Compound	Symmetry	System	Theory	Remark	Result
model SiOCH: methylated a-SiO₂, 2.8 Si-CH₃ nm⁻², 1.4 OH nm⁻²	-	reaction [C4H11NSi]H* + RuO4 → [C4H11NSi]ORuO2(OH)* at a full inhibitor layer of bis(dimethylamino)dimethylsilane (bound by SiMe2(NMe2)2 + H* → SiC4H12N* + C2H7N; 0.7 per nm²), 1.45 nm² supercell	r²SCAN+rVV10	one patch of a glass that a learned potential made; the slab may have a lower form	net Bader charge of the reacting C atom at the TS 0.38 e; net Bader charge of the reacting H atom at the TS 0.32 e
unsupported 2-cation-layer (010) slab cleaved from ferroelectric o-Hf₀.₅Zr₀.₅O₂ (Pca21)	-	polarization along the c axis, alternating Hf/Zr layers, coverage of 2 H₂O per 27 Å² on each surface	LDA on r²SCAN+rVV10 geometries	not checked against measurements; sensitive to the arrangement of H	absolute difference in E_vac between the top and bottom surfaces 0.00 eV
substitutional Sn on the Se site in a freestanding puckered SnSe monolayer	-	-	rev-vdW-DF2	-	preferred charge state when the Fermi level lies at the middle of the band gap 0.00 e
niobium(III) nitride	Fm3̄m	under uniaxial tension along [100], all other stress components relaxed	r²SCAN	in r2SCAN the structure is unstable, or nearly so, even before it's strained	lateral strain normal to both the tensile axis and [010] at 1% elongation -0.2 %; lateral strain normal to both the tensile axis and [010] at 2.5% elongation -0.4 %; lateral strain normal to both the tensile axis and [010] at 5% elongation -0.9 %; lateral strain normal to both the tensile axis and [010] at 7.5% elongation -1.3 %; lateral strain normal to both the tensile axis and [010] at 10% elongation -1.7 %; lateral strain normal to both the tensile axis and [010] at 12.5% elongation -2.1 %
Ru	P63/mmc	in biaxial tension in (0001), equal strains in the plane, free along its normal	r²SCAN	-	change in volume when biaxially strained by 12% 15.7 %; change in volume when biaxially strained by 14% 17.6 %; change in volume when biaxially strained by 16% 18.8 %
dissociation of AgI⁻ into Ag and I⁻ in the gas phase	-	-	ωB97M-V//ωB97X-D3(BJ)	not checked against measurements	ΔE_diss(0 K) 0.99 eV
aqueous-phase scission of the silicon–nitrogen bond in Si(CH₃)₃-NHSiH₃ (a molecular model for SiCN) by the OH⁻ ion	-	3 extra explicit H2O, [etchant] = 1 M, associative pathway	PBE0-D3(BJ)/SMD//B3LYP-D4	this method missed its lab check	ΔGRC relative to isolated reactants (T = 25 °C) 25.2 kJ/mol; relative Gibbs energy of TS1 (Si-O formation, 25 °C, separated reactants taken as zero) 87.6 kJ/mol; Gibbs free energy change for forming the intermediate adduct from the separated reactants at 25 °C 83.5 kJ/mol; ΔG‡ of the second TS (Si–N scission with H transfer, 25 °C) measured from the separated reactants 96.9 kJ/mol; Gibbs free energy of the product complex relative to the separated reactants at 25 °C -12.0 kJ/mol
Mo(110), with half a layer of O in threefold hollows (2×1)	-	Cl atom (bonded to Ti, and to 3 Mo of the surface) of intact adsorbed TiCl4, coverage 0.89 per nm²	r²SCAN+rVV10	partly dissociated, with a bond stretched by over 18%; at best metastable, as a reacted form is lower	Cl-Ti bond distance 2.69 Å; closest Cl–Mo contact distance to the surface 2.60 Å; distance from Cl to the farthest surface Mo atom bonded to it 2.86 Å; height above the topmost non-hydrogen atom of the adsorbate-free surface 1.0 Å
the reaction Al(CH2CHCH2)(C2H5)* → Al(CH2CHCH2)* + C2H5* on Al/Rh-terminated RhAl(110)	-	-	RPBE//rev-vdW-DF2	this method puts whole depositions too far uphill; a bond is so stretched that an adsorbate may be little more than its pieces	ΔE of reaction with adsorbates at infinite separation 0.38 eV
near-interface H interstitial in SiO₂/Si(110)	-	d = 7.7 Å into Si from interface 1, 2-fold Si coordination for q = +1, 1-fold for q = -1	r²SCAN	one site in one model; the same calculation in HSE06 missed its lab check	U_eff (q = 0) -0.18 eV
peroxide defect formed by hole self-trapping (charge state +2) in amorphous In-Ga-Zn-O (In:Ga:Zn = 4:2:3)	-	on atoms no more than a few Å from an O site at the VB top that originally had one Ga–O bond of 1.83 Å and Zn–O bonds of 1.89 and 1.92 Å	HSE06 (relaxed in HSE06)	a learned potential made the glass; not checked against measurements, and a related check on crystals missed; one site in one model	effective U parameter (correlation energy) -0.66 eV
beta-trisilicon tetranitride	-	gold substitutional on silicon (AuSi), N↑ − N↓ equivalent to 2 μB at q = +1 and 1 μB at q = 0	r²SCAN	the spin is unsure; such energies were too low in their lab check	photon energy of vertical emission on electron capture at charge +1, if radiative 4.56 eV; vertical photoionisation energy for hole release from charge state +1 0.43 eV
H atom transfer from adsorbed CH₃CH₂CH₂ to the Si-terminated C54-TiSi₂(111) surface, leaving CH₃CH₂CH*	-	-	harmonic transition-state theory on optB88-vdW//rev-vdW-DF2	the same calculation in rev-vdW-DF2 missed its lab check on barriers	log10 of the forward rate constant in s⁻¹ at 200 °C 4.5; log10 of the forward rate constant in s⁻¹ at 300 °C 6.0; log10 of the forward rate constant in s⁻¹ at 400 °C 7.0; log10 of the backward rate constant in site⁻¹ s⁻¹ at 300 °C and unit coverages 8.6
H2S adsorbed on Ge(111), with one Cl on each top Ge atom	-	coverage 0.80 per nm², intact	r²SCAN+rVV10	-	d_min(S_ads···Cl_surf), nonbonded 3.71 Å; largest adsorption-induced change in S-H bond length 0.001 Å
H solute atom at the [11̄0]-axis Σ11 symmetric tilt CSL boundary on the (113) plane of fcc Rh	-	area per solute atom of 0.84 nm²	PBEsol	the same calculation in r2SCAN missed its lab check	energy change on moving the solute from an interstitial site in bulk Rh to the most stable segregation site -0.18 eV
gas-phase reaction Al(N(CH3)2)2I → AlH(N(CH3)2)I + CH3NCH2	-	-	transition-state theory on ωB97M(2)//PBE0-D3(BJ) with Lindemann falloff	the same calculation in ωB97M-V missed its lab check on main-group rates	base-10 logarithm of the reaction rate constant in s⁻¹ at 300 °C in N₂ at 100 Pa -2.9
w-GaN:Sc with Sc at 20.8% of cation sites	-	no applied stress, one SQS realization with cell contents Ga₃₈Sc₁₀N₄₈	HSE06	this method missed its lab check	calculated Eg (counting any defect levels) 3.59 eV
Si-terminated MoSi₂(101̄1) slab (hexagonal bulk structure) with MoOI adsorbed	-	-	optB88-vdW//rev-vdW-DF2	the same calculation in rev-vdW-DF2 missed its lab check on binding energies	G_ads (harmonic), 10 Pa, 200 °C -4.12 eV; G_ads (harmonic), 10 Pa, 300 °C -3.81 eV; G_ads (harmonic), 10 Pa, 400 °C -3.51 eV
Si-O bond breaking in silicon oxynitride (modeled by the cluster Si(NHSiH₃)₂(OH)-OSiH₃) by H2O with assistance from H₃PO₄ in aqueous solution	-	3 extra explicit H2O, [etchant] = 1 M, associative pathway	LC-ωPBE-D3(BJ)/SMD//B3LYP-D4	this method missed its lab check	Gibbs free energy of the product complex relative to the separated reactants at 25 °C 32.6 kJ/mol
the reactant complex of the gas-phase reaction Hf(CH3O)3Cp + SiH(NH2)3 → HfH(CH3O)3 + Si(NH2)3(cyclo[CHCHCHCHCH])	-	singlet; second reactant: a molecular model of a hydride on nitride; surface modeled: silicon nitride	r²SCAN-D4//ωB97X-D3(BJ)	not checked against measurements	ΔH(298 K) relative to separated reactants -36.0 kJ/mol
oxygen-deficient Mg-doped rutile TiO₂ (1 Ti-site Mg and 1 O vacancy in 8 f.u.)	-	most stable candidate in the search, (110) layer of P1 symmetry locked in plane to the SnO₂ lattice	r²SCAN+rVV10	not checked against measurements; for one orientation of the dopants	effective coordination number of Ti 4.5; maximum titanium offset with respect to its site in the ideal structure 0.45 Å; maximum oxygen offset with respect to its site in the ideal structure 0.31 Å
a-LaAlO₃	-	reaction La-O + NH3 → La-NH2 + H-O of one molecule with one La-O bond, at one 2.37 Å bond picked for a low product, with the attacked La bonded to 6 O, and the leaving O to 4 La at angles of 96°, 115° and 138° to the bond	r²SCAN+rVV10	a learned potential made the glass; other bonds change too	zero-point correction ΔE_ZPE for the intact molecule adjacent to the bond before reaction (vs. isolated molecule and pristine glass) 0.16 eV
stack of C11b MoSi₂(110) (bottom), 7 atomic layers of N-terminated rocksalt TiN(111) (middle) and C11b MoSi₂(110) (top)	-	layers given from bottom to top, coincidence supercell of 3:7:3 surface cells, strain ≤ 0.8%, close-packed directions rotated by 19° then 19° from one crystal to the next	r²SCAN + Landauer transport	this method missed its lab check on sharp joins of pure metals; an idealized interface; sensitive to the cell, as the crystal has few channels	RA product 13.8 fΩ m²; mean electron reflectivity 61.2 %; G/A (Landauer) 0.04425 ×10¹⁵ S/m²
V_O defect in amorphous In-Ga oxide, In/Ga = 3/1	-	realization no. 1 of the 180-atom cell, electron chemical potential at the CBM, atomic reference ½O₂	r²SCAN	a learned potential made the glass; not checked against measurements	E_form (q = +2, most stable site) 1.33 eV
OSG (SiCOH) with two methyl groups per three Si atoms (modeled as Si₂₇C₁₈O₄₅H₅₄)	-	reaction Si-CH3 + HCl → Si-Cl + CH4 of one molecule with one Si-CH3 bond, a single 1.84 Å bond, picked for its low TS energy, between the attacked Si (bound to 3 O, 1 C) and the leaving C (bound to 3 H, 1 Si, angles to the bond 109°, 112°, 112°)	r²SCAN on r²SCAN+rVV10 geometries	barely checked against measurements; the glass is a bond-switching model; probably about 0.2 eV too low, to judge by coupled cluster on molecules	ΔE‡ (relative to the separated gas molecule and glass) 1.49 eV; transition-state energy above the molecule's lowest state beside the bond 1.65 eV
gaseous RuF2Cl2	-	name: dichlorodifluororuthenium	ωB97M-V//ωB97X-D3(BJ)	not checked against measurements; a ground state's spin is unsure	VIE 10.63 eV; first adiabatic ionization energy 10.32 eV; EA_v 3.31 eV; adiabatic electron affinity (AEA) 4.65 eV
neon–indium neutral-atom pair in isolation	-	lowest unrestricted SCF solution located	scalar-relativistic Hartree-Fock	unlike r2SCAN's	net number of unpaired electrons at 0.5 Å 3; net number of unpaired electrons at 0.8 Å 3
formation of Ir(Me-amd)* and O* from IrO(Me-amd)* on the (111) surface of iridium	-	Me-amd: N,N'-dimethylacetamidinate	harmonic transition-state theory on RPBE//rev-vdW-DF2	the barrier may be far too high, as the path may not begin at the reactant's lowest pose	log10 of the forward rate constant in s⁻¹ at 200 °C 7.9; log10 of the forward rate constant in s⁻¹ at 300 °C 9.0; log10 of the forward rate constant in s⁻¹ at 400 °C 9.8; log10 of the backward rate constant in site⁻¹ s⁻¹ at 300 °C and unit coverages 6.0
Ca-substituted ZnO in the layered hexagonal phase, kept flat, with Ca at 50% cation-site occupancy	-	no applied stress, one SQS realization with cell contents Zn₂₄Ca₂₄O₄₈	PBEsol	not checked against measurements	E − Ewz 25.0 meV per formula unit
hydroxylated MgO(111), with 13.1 bridging OH per nm²	-	band of the symmetric C-H stretch of CH3 bonded to Si (3 modes per cell) at the reacting site after the step O-H* + SiMe3(NMe2) → O-SiMe3* + HNMe2, cell area 0.9 nm²	PBEsol	not checked against measurements; the product may have lower forms	IIR per cell (E ⊥ surface) 2.1 km/mol
monoclinic gallium sesquioxide	-	nitrogen interstitial defect (Nᵢ), charge +3, atom: N with 3 O at 1.39 to 1.44 Å and 2 Ga at 2.29 to 2.30 Å, part of the defect	PBEsol ΔSCF on r²SCAN geometries	such values missed their lab check; metastable, as the same atoms form a lower defect	N 1s core-level shift with respect to N_O in the -1 charge state 8.83 eV
a-InGaZnO (In:Ga:Zn = 2:1:1)	-	O atom (bonded to 2 In and 2 Ga; 3.42 Å from the defect) at interstitial H (charge -1; as a hydroxyl; nearest metals In at 2.8 Å, In at 2.8 Å, In at 2.9 Å, In at 3.0 Å and In at 3.1 Å)	HSE06 on r²SCAN geometries	such values missed their lab check; a learned potential made the glass; it may ionize in a larger cell; metals trap two of the electrons, and in HSE06 such forms are almost never as stable as charge +1; includes a lasting rearrangement of the glass	¹⁷O quadrupolar coupling constant C_Q -2.84 MHz